{"formula": "NiAgCu2", "sg": "P2/m", "case": "+1% biaxial strain in the (100) plane", "xc": "DFT (LDA)", "density of states within about 0.2 eV of the Fermi level [states/eV per atom]": 0.501, "mean Fermi velocity [10⁵ m/s]": 5.210, "energy relative to the unstrained cell [meV/atom]": 2.445, "mean in-plane stress, positive in tension [GPa]": 3.253}
{"formula": "ordered NbS1.5Te0.5", "case": "2D slab, uniaxially strained by +1.6% along a shortest lattice vector", "xc": "DFT-HSE06", "theoretical band gap [eV]": 0.00}
{"formula": "VGaTi3Se8", "sg": "#160", "xc": "DFT-PBEsol", "volume [Å³/atom]": 20.7}
{"formula": "V2CuO6", "sg": "#2", "case": "+2% uniaxial strain parallel to [001]", "xc": "HISS", "theoretical band gap [eV]": 4.43}
{"formula": "ordered KI1.5Br0.5", "sg": "#12", "xc": "DFT-PBEsol", "formation energy [eV/atom]": -1.16}
{"formula": "Pt7Ti", "sg": "#139", "case": "biaxially strained by +1% in the (001) plane, cell otherwise fixed", "xc": "GFN1-xTB (tight binding)", "energy relative to the unstrained cell [meV/atom]": 4.331, "mean in-plane stress, positive in tension [GPa]": 3.642}
{"formula": "GeBi6Te10", "sg": "#166", "xc": "PET-MAD-S 1.6+D3(BJ) (machine-learned potential)", "bulk modulus [GPa]": 30}
{"formula": "Ag2CaGe2", "sg": "#139", "case": "ε_biax = +4.5% in the (001) plane", "xc": "SCAN", "density of states within about 0.2 eV of the Fermi level [states/eV per atom]": 0.300}
{"formula": "Cd3InPt4La2", "sg": "#115", "xc": "TASK", "remark": "doubtful", "density of states within about 0.2 eV of the Fermi level [states/eV per atom]": 0.455}
{"formula": "RhSrCl6", "sg": "#166", "xc": "DFT-PBEsol", "formation energy [eV/atom]": -1.24}
{"formula": "half-Heusler SnPtMg", "xc": "rVV10", "formation energy [eV/atom]": -0.66}
{"formula": "CuSc3SiS7", "sg": "#173", "case": "shear strain of +1.12% between the [1-100] and [11-20] directions", "xc": "MACE-MPA-0+D3(BJ) (machine-learned potential)", "energy relative to the unstrained cell [meV/atom]": 0.274, "shear stress [GPa]": 0.443}
{"formula": "Mn5Pt4Au", "sg": "P4/mmm", "xc": "DFT-r2SCAN", "remark": "not the ground state", "density [g/cm³]": 13.60, "mean distance to the nearest neighbour [Å]": 2.714, "lattice constant a [Å]": 2.939, "lattice constant c [Å]": 17.70, "mean distance from the Mn site to its 12 nearest neighbours [Å]": 2.800}
{"formula": "SnCrO2", "sg": "#194", "case": "↑↓↑↓ spin order", "xc": "DFT (LDA)", "largest spin moment on one atom [μB]": 2.783, "energy relative to the parallel start [meV per Cr atom]": -0.367}
{"formula": "NaLiRu2S6", "sg": "C2", "xc": "MACE-MPA-0 (machine-learned potential)", "formation energy [eV/atom]": -0.45}
{"formula": "In2Al3AsP4", "sg": "R3m", "xc": "revTPSS", "remark": "doubtful: it includes the strain energy of another functional's geometry", "formation energy [eV/atom]": -0.37}